DFT results

| crystal | symmetry | theory | result |
|---|---|---|---|
| ScHf2Zn | I4/mmm | r²SCAN | main component V_zz of the EFG tensor at Sc 0.08 ×10²¹ V/m²; asymmetry parameter of the electric field gradient at Sc 0.00; size of the Sc NMR quadrupolar coupling C_Q 0.436 MHz; position of the highest-frequency peak in the scandium NQR spectrum 0.093 MHz; main component V_zz of the EFG tensor at Zn -1.88 ×10²¹ V/m²; asymmetry parameter of the electric field gradient at Zn 0.00 |
| CaRh3Ge2 | P6/mmm | r²SCAN | main component V_zz of the EFG tensor at Ca 0.97 ×10²¹ V/m²; asymmetry parameter of the electric field gradient at Ca 0.00; size of the Ca NMR quadrupolar coupling C_Q 0.952 MHz; position of the highest-frequency peak in the calcium NQR spectrum 0.204 MHz; main component V_zz of the EFG tensor at Rh 5.91 ×10²¹ V/m²; asymmetry parameter of the electric field gradient at Rh 0.28 |
| Ta2RuPt | P4/mmm | r²SCAN | main component V_zz of the EFG tensor at Ta 2.66 ×10²¹ V/m²; asymmetry parameter of the electric field gradient at Ta 0.30; size of the Ta NMR quadrupolar coupling C_Q 204 MHz; position of the highest-frequency peak in the tantalum NQR spectrum 43.4 MHz; main component V_zz of the EFG tensor at Ru 0.80 ×10²¹ V/m²; asymmetry parameter of the electric field gradient at Ru 0.00 |
| ZnGeTeO6 | P312 | r²SCAN | main component V_zz of the EFG tensor at Zn -0.50 ×10²¹ V/m²; asymmetry parameter of the electric field gradient at Zn 0.00; size of the Zn NMR quadrupolar coupling C_Q 1.47 MHz; position of the highest-frequency peak in the zinc NQR spectrum 0.442 MHz; main component V_zz of the EFG tensor at Ge 2.30 ×10²¹ V/m²; asymmetry parameter of the electric field gradient at Ge 0.00 |